Calculated properties

Within HSE03, a nanosheet of HfSnTe8Zr2 is found to have a calculated band gap of 0.00 eV.
AuInS3 (Cc, No. 9) (biaxially strained by +0.75% in the (001) plane) was studied in AM05, where its electron effective mass equals 0.74 m_e.